Calculations on NaCd2AlTe4 (space group I-42m, no. 121) with r2SCAN yield a volume of 34.6 Å3/atom.

With r2SCAN+D3(BJ), we obtain for HfZr2S3Se3 (space group Cm) (+1.6% biaxial strain in the (001) plane) a volume of 24.5 Å3/atom.